Calculated properties

When the neutral V_Ir defect in face-centered cubic iridium (27-site supercell, all Δμ = 0 relative to the elemental phases) is calculated with DFT-PBEsol, the energy of formation is 2.42 eV. When Ir (Fm-3m) is measured, the vacancy formation energy is 1.97 eV.
When a neutral In-on-Sc antisite in ScCu2InO4 (P-3m1) (32-atom cell, from the pure elements) is calculated with revPBE (remark: doubtful: it includes the strain energy of another functional's geometry), the energy of formation is 5.75 eV.